DFT results

## SiH(GeH3)F-H + HO2⁻ reaction (Si-H oxidation in water, cluster model of SiGe), 3 additional explicit water molecules, 1 M etchant, stepwise oxidation
r2SCAN-D4/SMD//B3LYP-D4 results
remark: this method missed its lab check; the change with temperature is unreliable
log10 of the Eyring rate per bond in s⁻¹ (80 °C, 1 mol/L of etchant): 8.5

## bare wurtzite ZnO(10-10), reaction Zn* + 2 HCOOH(g) → Zn vacancy holding 2 H + Zn(HCOO)2(g) at a top Zn atom (originally bonded to 3 O), 1.34 nm² cell
RPBE//r2SCAN+rVV10 results
remark: r2SCAN+rVV10 missed its lab check on which materials etch
overall reaction energy per atom removed: -0.56 eV